Computed values

* CaF2 [Pnma], Gd substituting for Ca, 1 in 8: HSE theoretical gap between the highest occupied and lowest unoccupied levels 0.101 eV, total spin moment m_s of the cell 6 μB, largest atomic spin magnetic moment 6.336 μB
* MnCu2TeO6 [R3]: DFT-LDA (remark: doubtful: the moment doesn't fit the electron count, so bands are partly filled on this k-mesh) theoretical gap between the highest occupied and lowest unoccupied levels 0.000 eV
* Mg2S3SeZn2 [R3m], substitutional In impurity at the Zn site (next to 4 S), on 1 of 8 sublattice sites: HISS theoretical gap between the highest occupied and lowest unoccupied levels 0.000 eV
* copper(III) fluoride (CuF3) [P6322], substitutional Ag impurity at the Cu site, on 1 of 6 sublattice sites: HSE theoretical gap between the highest occupied and lowest unoccupied levels 0.000 eV
* Cu4InLa [F-43m], substitutional Y impurity at the La site, with 12.5% yttrium: HSE theoretical gap between the highest occupied and lowest unoccupied levels 0.089 eV
* Cd3Hg3S5Te [P3m1], substitutional Al impurity at the Hg site (site 3 of 3), on 1 of 9 sublattice sites: HSE theoretical gap between the highest occupied and lowest unoccupied levels 0.000 eV
* Ge6SSnTe6 [Cm], neutral antisite Te on the Ge sublattice (site 5 of 6), cell size N_atoms = 42: optPBE-vdW theoretical gap between the highest occupied and lowest unoccupied levels 0.000 eV
* palladium sulfide (PdS) [P42/mmc], substitutional Se impurity at the S site, with 12.5% selenium: LAK theoretical gap between the highest occupied and lowest unoccupied levels 0.000 eV
* In4O9PZn4 [Cm], dopants close together: PBEsol+D3(BJ) theoretical gap between the highest occupied and lowest unoccupied levels 0.000 eV
* CoIrSiTi [F-43m]: WC (remark: not the ground state) theoretical gap between the highest occupied and lowest unoccupied levels 0.000 eV
* Al3AsP2 [P-4m2], neutral Al vacancy (site 2 of 4), cell size N_atoms = 48: r²SCAN theoretical gap between the highest occupied and lowest unoccupied levels 0.000 eV
* PbSeSnTe [P2/m], substitutional S impurity at the Te site (next to 2 Pb and 4 Sn), with 6.25% sulfur: GGA-PBEsol theoretical gap between the highest occupied and lowest unoccupied levels 0.000 eV
* CsSbSn [P3m1], substitutional Se impurity at the Sb site, on 1 of 9 sublattice sites: HSE theoretical gap between the highest occupied and lowest unoccupied levels 0.000 eV
* As2In6PSb3 [P3m1]: r2SCAN+SOC theoretical gap between the highest occupied and lowest unoccupied levels 0.000 eV
* ordered Hf0.5Zr0.5Zn [P4/mmm]: GGA-PBEsol theoretical gap between the highest occupied and lowest unoccupied levels 0.000 eV
* B2GaP3 [Cm], substitutional Sn impurity at the P site (site 2 of 6), on 1 of 12 sublattice sites: GGA-PBEsol theoretical gap between the highest occupied and lowest unoccupied levels 0.000 eV
* LiNbO2 [P63/mmc]: GW (G0W0@HSE06) theoretical gap between the highest occupied and lowest unoccupied levels 2.656 eV
* Hg3Se2Te [Cc]: HSE theoretical gap between the highest occupied and lowest unoccupied levels 0.061 eV
* AlCuS4Zn2 [I-42m], substitutional Ge impurity at the Al site, on 1 of 5 sublattice sites: HSE theoretical gap between the highest occupied and lowest unoccupied levels 0.641 eV, total spin moment m_s of the cell 1 μB, largest atomic spin magnetic moment 0.176 μB
* SSeSn [R3m], substitutional Sb impurity at the Se site (site 2 of 2), on 1 of 8 sublattice sites: DFT-LDA theoretical gap between the highest occupied and lowest unoccupied levels 0.000 eV
* ordered Ta0.5Nb0.5P [Pc], substitutional S impurity at the P site (next to 4 Nb and 2 Ta), with 12.5% sulfur: GGA-PBEsol theoretical gap between the highest occupied and lowest unoccupied levels 0.000 eV
* AlAs3In3P [Pm], neutral In self-interstitial, cell size N_atoms = 32: PBEsol+D3(BJ) theoretical gap between the highest occupied and lowest unoccupied levels 0.000 eV
* GaAl5N4P2 [P3m1], neutral Al-on-P antisite (next to 4 Al), 36-atom cell: GGA-PBEsol theoretical gap between the highest occupied and lowest unoccupied levels 0.000 eV
* ordered GaAs0.75Sb0.25 [I-42m], neutral antisite Ga on the As sublattice (site 1 of 2), cell size N_atoms = 40: vdW-DF3-opt2 theoretical gap between the highest occupied and lowest unoccupied levels 0.000 eV
* powellite (calcium molybdate), substitutional Er impurity at the Mo site, on 1 of 8 sublattice sites: HSE theoretical gap between the highest occupied and lowest unoccupied levels 0.000 eV, total spin moment m_s of the cell 6 μB, largest atomic spin magnetic moment 3.360 μB
* CdHg2S4Zn [I-42m], substitutional Cl impurity at the S site, on 1 of 16 sublattice sites: vdW-DF3-opt2 theoretical gap between the highest occupied and lowest unoccupied levels 0.000 eV
* AgBaO2 [P4/mmm]: HSE theoretical gap between the highest occupied and lowest unoccupied levels 0.000 eV
* CGe6Si5Sn2 [P1], neutral Si self-interstitial, cell size N_atoms = 28: N12 theoretical gap between the highest occupied and lowest unoccupied levels 0.000 eV
* BiF2O2Y [P-4m2], neutral F vacancy, cell size N_atoms = 24: PBE0-1/3 theoretical gap between the highest occupied and lowest unoccupied levels 1.895 eV, total spin moment m_s of the cell 1 μB, largest atomic spin magnetic moment 0.148 μB
* CaMgSn [P4/nmm], Ge substituting for Sn, 1 in 8: r2SCAN+SOC theoretical gap between the highest occupied and lowest unoccupied levels 0.000 eV
* La3MnGaS7 [P63], neutral O interstitial, 24-atom cell: GGA-PBEsol (remark: not the ground state) theoretical gap between the highest occupied and lowest unoccupied levels 0.159 eV
* As3In8P4Sb [P3m1]: OFR2 theoretical gap between the highest occupied and lowest unoccupied levels 0.000 eV